amorphous InGaZnO4 of low density (5.24 g/cm³), O atom (bonded to 1 In and 2 Zn at 1.90 to 2.05 Å), defect-free, quenched sample 7 / r²SCAN with semicore states (remark: such values missed their lab check; a learned potential made the glass) / electric quadrupole coupling constant C_Q of the O-17 nucleus 5.35 MHz